First-principles data

According to PBEsol+DMFT at 600 K with a fixed double counting, paramagnetic, Nb6W5Rh (Immm) (double counting: fixed, kelvin: 600) has a paramagnet's gap by DMFT of 0.0 eV, a mass enhancement by DMFT of 1.04, an electronic heat capacity coefficient γ by DMFT, per formula unit of 15.5 mJ/(mol K²), a paramagnet's largest lasting local moment along one axis by DMFT of 0.00 μB and a largest instantaneous local moment along one axis by DMFT of 1.71 μB. At the r²SCAN level, the (001) surface of ScMoSi (Pnma) shows a work function of 3.7 eV.